Q: What does r2SCAN+SOC give for Al2 B2 O7 V1 (space group R32)?
A: The orbital magnetic moment of vanadium with spins along c is -0.020 μ_B and the μ<sub>orb</sub> of V (spins ∥ a) is -0.036 μ_B.